Simulation summary

BC2Ca3La6Pb3 (No. 12) by r²SCAN => mean bond length between the Pb site and its 12 nearest neighbours 3.681 Å